Simulation summary

Q: What does PBEsol give for Zn substituting for B in LiBaBO3 [P21/c] (12.5% Zn)?
A: The net spin magnetisation per cell is 1 μ_B and the largest atomic spin magnetic moment is 0.249 μ_B.

Q: What does PET-OMat-S (machine-learned potential) give for a neutral Ni vacancy defect (site 3 of 3) in Ni-Zn-In compound Ni5Zn4In [P4/mmm] (supercell size: 40 atoms, reference: pure elements)?
A: The ΔEf is 0.45 eV.

Q: What does r2SCAN give for KScSeTe(11-20) [R3m] (6.1 Å slab)?
A: The CBM depth below vacuum is 3.17 eV.

Task: estimate the PBEsol result for the (010) surface of scandium tantalum niobium carbide Sc3Ta2NbC6 [C2/m] (4.8 Å slab).
Answer: surface energy per unit area 3.62 J/m2